Computed values

Calculations on Mg at a (20-21)[1-210] STGB in hcp Ru (substituted for Ru, areal solute concentration 1.39 atoms/nm²) with r²SCAN yield a shortest Mg-Ru distance of 2.72 Å, a Bader charge of the Mg solute of 1.59 e and an expansion normal to the boundary, relative to the clean one of 0.03 Å.